Calculations on CoF* → Co* + F* on CoSi2(110) (Co/Si termination) with rev-vdW-DF2 (remark: this method puts whole depositions too far uphill) yield a reaction energy for separately adsorbed reactants and products of -2.37 eV.

With optB88-vdW//rev-vdW-DF2, we obtain for the reaction CH3CNC(CH)CH2* → CH2C(CH)N* + CH3C* on Al/Cu-terminated θ-CuAl2(101) (remark: not checked against measurements) a reaction energy for separately adsorbed reactants and products of -0.60 eV.

With rev-vdW-DF2, we obtain for CH3C(CH2)NH(ads) → CH2C(CH2)NH(ads) + H(ads) on HfN(100) with mixed Hf/N termination (remark: not checked against measurements) a reaction energy for separately adsorbed reactants and products of -0.09 eV.

With optB88-vdW//rev-vdW-DF2, we obtain for cleavage of CO2* into CO* and O* on Ir(111) with 3.9 CO per nm² preadsorbed (A = 1.03 nm²) (remark: not checked against measurements) a reaction energy for separately adsorbed reactants and products of -0.45 eV.

Calculations on the etch step (*O)SiF3 + CH3F(g) → *OCH3 + SiF4(g) (CH3F breaking the last Si-O back bond; once the site has reacted with 1 HF) on α-quartz SiO2(0001) with 9.7 F per nm² (1.44 nm² cell) with rev-vdW-DF2//r2SCAN+rVV10 (remark: not checked against measurements; other bonds change too) yield an E_rxn (non-interacting products minus non-interacting reactants) of -0.23 eV, an energy of the adsorbed products relative to the separated reactants of -0.38 eV and a desorption energy E_des of the volatile product of 0.15 eV.

Calculations on the reaction CH3NH2* → CH3NH* + H* on Al-terminated D023-ZrAl3(110) with RPBE//rev-vdW-DF2 (remark: not checked against measurements) yield a reaction energy for separately adsorbed reactants and products of -0.62 eV.

With r2SCAN+rVV10, we obtain for the reaction Y-O + HCl → Y-Cl + H-O of one molecule with one Y-O bond in Y2O3 glass (for a single typical 2.16 Å bond, target Y 5-fold coordinated by O, leaving O 4-fold by Y at 103°, 116° and 137° to the bond) (remark: this method missed its lab check on reaction energies; a learned potential made the glass; other bonds change too; the search is unsure in glasses with a metal; the molecule falls apart with no barrier; the attacked bond doesn't fully break; includes a lasting rearrangement of the glass) an E(product) − E(empty glass) − E(free molecule) of -0.38 eV.

With optB88-vdW//rev-vdW-DF2, we obtain for the reaction Ta(CH3)Cl2* → Ta(CH3)Cl* + Cl* on N-terminated ε-TaN(10-11) (remark: this method puts whole depositions too far uphill) a reaction energy for separately adsorbed reactants and products of -0.51 eV.

Calculations on the reaction N (adatom) + Si (top layer) → N (top layer) + Si (adatom) (an adatom's exchange into the top layer) on clean Si0.75Ge0.25(001)-(2×1) strained to Si (−1.0%) (surface supercell of 2.36 nm²) with HSE06-D3(BJ)//r2SCAN+rVV10 (remark: not checked against measurements; one random arrangement of the alloy) yield a ΔE_rxn of 0.72 eV and a ΔE to the best-site product found of 0.49 eV.

With HSE06-D3(BJ)//r2SCAN+rVV10 with a ωB97M-V cluster correction, we obtain for the etch step (*Si)2(*SiF)SiF + Br(g) → (*Si)2SiBrF + *SiF• (Br• breaking the Si-Si dimer bond) on dimer-reconstructed Si(100)-(2×1) surface with each dimer atom capped by one F (cell area 1.18 nm²) (remark: not checked against measurements; without the halogen atom's spin-orbit coupling) a reaction energy from the separated reactants to the product of -1.56 eV.

Calculations on the reaction C(CH3)3* → H* + CH2C(CH3)2(g) (β-hydride elimination; the group's β H atom goes to the Ga atom that bore the alkyl) at two bonded surface atoms (Ga-C(CH3)3 and bare As) on otherwise clean GaAs(110) (1.35 nm² cell) with rev-vdW-DF2//r2SCAN+rVV10 (remark: not checked against measurements; the surface rearranged as it relaxed) yield a reaction energy including product desorption of 1.00 eV, a reaction energy with products still adsorbed of 0.69 eV and a desorption energy of the gas-phase product of 0.31 eV.

With r2SCAN+rVV10//rev-vdW-DF2, we obtain for the surface reaction SiCl3F_ads → SiCl2F_ads + Cl_ads on NiSi(010) terminated by both Ni and Si atoms (axis convention b < a < c) (remark: not checked against measurements) a reaction energy for separately adsorbed reactants and products of -1.34 eV.

Calculations on the reaction Ru(chd)(CO)* → Ru(CO)* + chd* on Al/Ru-terminated RuAl(110) (chd: 1,3-cyclohexadiene) with r2SCAN+rVV10//rev-vdW-DF2 (remark: this method puts whole depositions too far uphill; the slab's lower magnetic state isn't used) yield a reaction energy for separately adsorbed reactants and products of 0.73 eV.

Calculations on the reaction Zn-O + NH3 → Zn-NH2 + H-O of one molecule with one Zn-O bond in ZnSnO3 glass (at one 1.96 Å bond picked for a low product, with the attacked Zn bonded to 4 O, and the leaving O to 3 Zn and 1 Sn at angles of 98°, 109° and 148° to the bond) with rev-vdW-DF2 on r2SCAN+rVV10 geometries (remark: the same calculation in r2SCAN+rVV10 missed its lab check on reaction energies; a learned potential made the glass; other bonds change too; the search is unsure in glasses with a metal; the attacked bond doesn't fully break; includes a lasting rearrangement of the glass) yield an E(product) − E(empty glass) − E(free molecule) of 0.24 eV.

With optB88-vdW//rev-vdW-DF2, we obtain for N₂H₄(ads) → 2 NH₂(ads) on Ru(0001) with 5.9 preadsorbed O atoms per nm² (simulation cell of 1.02 nm² in the surface plane) (remark: not checked against measurements) a reaction energy for separately adsorbed reactants and products of -1.03 eV.

Calculations on the etch step (*N)2(*NH)SiF + HCl(g) → (*N)(*NH)SiClF + *NH (HCl breaking the Si-N back bond (to *N)) on amorphous Si3N4 with F and NH surface densities of 4.3 and 4.3 nm⁻², respectively (central Si with r(Si–F) = 1.59 Å and r(Si–N) = 1.69, 1.80, 1.84 Å before reaction, scissile bond 1.80 Å, A_cell = 1.16 nm²) with rev-vdW-DF2//r2SCAN+rVV10 (remark: not checked against measurements; a ligand bridges two atoms, which the equation doesn't show; its edge-sharing tetrahedra may be unusually reactive; one patch of a glass that a learned potential made; one site of one small amorphous model; the surface is metastable, as it has a lower form) yield a reaction energy from separated reactants to product of 0.35 eV.

Calculations on the reaction Zn-O + H2 → Zn-H + H-O of one molecule with one Zn-O bond in amorphous InGaZnO4 (at one 1.99 Å bond picked as typical, with the attacked Zn bonded to 4 O, and the leaving O to 3 Zn and 1 In at angles of 107°, 108° and 126° to the bond) with r2SCAN on r2SCAN+rVV10 geometries (remark: the same calculation in r2SCAN+rVV10 missed its lab check on reaction energies; a learned potential made the glass; other bonds change too; the search is unsure in glasses with a metal; reducing the cations instead may be far more favourable) yield an E(product) − E(empty glass) − E(free molecule) of 1.38 eV.

With RPBE//rev-vdW-DF2, we obtain for the reaction Al(CH3)3* → Al(CH3)2* + CH3* on Al/Ni-terminated NiAl(110) precovered with 3.0 (EtCp) per nm² (A = 1.64 nm²) (remark: this method puts whole depositions too far uphill; it may split as it lands) a reaction energy for separately adsorbed reactants and products of 0.03 eV.

With r2SCAN+rVV10//rev-vdW-DF2, we obtain for the reaction SiBr2I* → SiBr2* + I* on Si-terminated Mo5Si3(110) (remark: not checked against measurements) a reaction energy for separately adsorbed reactants and products of -1.27 eV.

Calculations on Si3H8* → SiH3SiH2SiH2* + H* on Co/Si-terminated CoSi(100) with 1.9 (Cp) per nm² already adsorbed (A = 1.56 nm²) with rev-vdW-DF2 (remark: not checked against measurements; an adsorbate has partly split; an adsorbed state may be short-lived; it may split as it lands) yield a reaction energy for separately adsorbed reactants and products of -0.42 eV.

With r2SCAN+rVV10//rev-vdW-DF2, we obtain for the elementary step CH2CHCH* + O* → CHCHCH* + OH* on Pt(111) (remark: not checked against measurements) a reaction energy for separately adsorbed reactants and products of 0.14 eV.

Calculations on the etch step *GaBr + HBr(g) → *GaBr-Br + H (on 1 N), where Br is shared with Ga (HBr splitting its H-Br bond; once the site has reacted with 1 HBr) on bare GaN(10-10) (0.99 nm² cell) with rev-vdW-DF2//r2SCAN+rVV10 (remark: not checked against measurements; other bonds change too; the product isn't quite the equation's) yield a reaction energy from separated reactants to product of -2.56 eV.

Calculations on the reaction MoH2Cp2* + H* → MoHCp2* + H2* on Mo(111) with r2SCAN+rVV10//rev-vdW-DF2 (remark: this method puts whole depositions too far uphill; an adsorbate's ring lies on the surface, and has nearly left its metal) yield a reaction energy for separately adsorbed reactants and products of 1.04 eV.

Calculations on the reaction Al(C2H5)(Cp)* → Al(Cp)* + C2H5* on Al/Cu-terminated η2-CuAl(001) (axes b < c < a) with RPBE//rev-vdW-DF2 (remark: this method puts whole depositions too far uphill) yield a reaction energy for separately adsorbed reactants and products of -0.61 eV.